Computed values

- amorphous SiO$_{2}$ with 4.1 OH/nm², tricarbonyl(1,3-cyclohexadiene)ruthenium adsorbed on a full inhibitor layer of acetic acid (bound by AcOH + OH* → C2H3O2* + H2O; 3.4 per nm²), less one molecule per cell,, 10 Pa gas pressure, 1.45 nm² cell: transition-state theory on rev-vdW-DF2//r2SCAN+rVV10 (remark: not checked against measurements; one patch of a glass that a learned potential made; the slab has a lower form; with estimated vibrations) log10 of the equilibrium fractional coverage by the intact molecule at 250 °C, ignoring reactions -9.5
- bare Ru(0001), RuO4 adsorbed on a full inhibitor layer of benzotriazole (bound by benzotriazole → C6H5N3*; 1.9 per nm²), less one molecule per cell,, 1.57 nm² cell, gas at 10 Pa: transition-state theory on r2SCAN+rVV10 (remark: not checked against measurements; with estimated vibrations) log10 of the equilibrium fractional coverage by the intact molecule at 250 °C, ignoring reactions 0.0
- amorphous Al2O3 with 7.2 OH per nm², bis(tert-butylimido)bis(dimethylamido)molybdenum adsorbed on a full inhibitor layer of aniline (bound by aniline + OH* → C6H6N* + H2O; 4.5 per nm²), 1.11 nm² cell, gas at 10 Pa: transition-state theory on rev-vdW-DF2//r2SCAN+rVV10 (remark: not checked against measurements; crowded by its periodic images; one patch of a glass that a learned potential made; the slab has a lower form; with estimated vibrations) log10 of the equilibrium fractional coverage by the intact molecule at 250 °C, ignoring reactions -9.7
- bare tungsten(110), MoCl5 adsorbed on a full inhibitor layer of 1,3-dimethylimidazol-2-ylidene (bound by IMe → C5H7N2* + ½ H2; 3.4 per nm²), 10 Pa gas pressure, 1.48 nm² cell: transition-state theory on r2SCAN+rVV10 (remark: not checked against measurements; with estimated vibrations) log10 of the equilibrium fractional coverage by the intact molecule at 400 °C, ignoring reactions 0.0